{"compound": "orthorhombic Ni3CuO6", "space_group": "Cmmm", "method": "r2SCAN+U", "μ_Cu [μ_B]": 0.73}
{"compound": "monoclinic TiSc2Rb3Se6", "space_group": "C2/m", "method": "r2SCAN+rVV10", "magnetization M [μB per atom]": 0.08}
{"compound": "Y5Rh", "space_group": "C2/m", "method": "DFT (r2SCAN)", "46 component of the elastic stiffness tensor in Voigt notation [GPa]": -5.5}
{"compound": "tetragonal Al2GaTi2", "space_group": "P4/m", "method": "DFT (r2SCAN)", "average interband ε₂ between 800 and 2500 nm": 37}
{"compound": "orthorhombic Ba3CaCN4", "space_group": "Pnma", "method": "r2SCAN shifted to the HSE06 gap", "long-wavelength index of refraction": 2.25, "electronic contribution to the dielectric constant": 5.07, "index of refraction n for 589 nm light": 2.45, "birefringence in the long-wavelength limit": 0.152, "birefringence at 589 nm": 0.147, "energy at which direct absorption first reaches 1 per micrometre [eV]": 2.45}
{"compound": "monoclinic Sn4PaS7", "space_group": "Cm", "method": "r2SCAN+rVV10", "orbital-resolved DOS at EF for Pa 6d (eV⁻¹ per Pa atom)": 0.18, "orbital-resolved DOS at EF for Pa 5f (eV⁻¹ per Pa atom)": 0.61, "orbital-resolved DOS at EF for Sn 5s (eV⁻¹ per Sn atom)": 0.33, "orbital-resolved DOS at EF for Sn 5p (eV⁻¹ per Sn atom)": 0.12, "orbital-resolved DOS at EF for S 3p (eV⁻¹ per S atom)": 0.28}
{"compound": "monoclinic Cu4Pd7Cr", "space_group": "C2/m", "method": "DFT (r2SCAN)", "plasma frequency ωp [eV]": 2.67, "square root of the mean-square Fermi velocity [×10⁵ m/s]": 2.53, "resistivity–mean free path product (ρλ) [×10⁻¹⁶ Ω m²]": 21.1, "minimum plasma frequency [eV]": 2.35, "highest plasma frequency ωp in any direction [eV]": 2.91, "best-axis ρλ [×10⁻¹⁶ Ω m²]": 16.7}
{"compound": "rhombohedral U3LaRb4Te8", "space_group": "R-3m", "method": "r2SCAN+rVV10", "formation enthalpy [eV per atom]": -1.37}
{"compound": "monoclinic NiTi2As", "space_group": "P2_1/m", "method": "DFT (r2SCAN)", "shear elastic modulus [GPa]": 81.2, "Young's modulus [GPa]": 208, "Poisson's ratio ν": 0.28, "density [g/cm3]": 6.42, "B [GPa]": 157, "universal anisotropic index": 0.64}
{"compound": "Fr2SiO2(OH)2", "space_group": "P-1", "method": "DFT (r2SCAN)", "volume [Å^3/atom]": 17.1}
{"compound": "monoclinic NaCO2Cl", "space_group": "C2/m", "method": "DFT (r2SCAN)", "electron effective mass [m_e]": 0.59}
{"compound": "orthorhombic PtIrFeV", "space_group": "Pmmm", "method": "DFT (r2SCAN)", "unscreened Drude plasma frequency ħω_p [eV]": 4.48, "minimum principal-axis bare plasma energy ħω_p,min [eV]": 3.97, "solar absorptance of an opaque sample [%]": 38, "T_vis of a 10 nm film [%]": 9, "energy width ΔE of the hyperbolic window [eV]": 0.00, "average interband ε₂ between 800 and 2500 nm": 34}
{"compound": "tetragonal Mo2PaCaO8", "space_group": "I-4", "method": "r2SCAN+U", "μ_Pa [μ_B]": 0.14}
{"compound": "orthorhombic K2CsTeCl", "space_group": "Cmcm", "method": "hybrid DFT (HSE06)", "calculated bandgap energy [eV]": 2.64}
{"compound": "monoclinic NbTa2S6", "space_group": "C2/m", "method": "r2SCAN+rVV10", "average Bader charge of Ta [e]": 2.03, "average Bader charge of Nb [e]": 1.68, "average Bader charge of S [e]": -0.96}
{"compound": "orthorhombic Mn2CoO6", "space_group": "Cmce", "method": "r2SCAN+U+rVV10", "Curie temp. [K]": 44, "magnetic ordering temperature in the mean-field approximation [K]": 86, "paramagnetic Curie temperature θp [K]": 86, "energy span of the magnon dispersion [meV]": 28, "magnon stiffness [meV Å²]": 13, "exchange stiffness coefficient [pJ/m]": 0.37}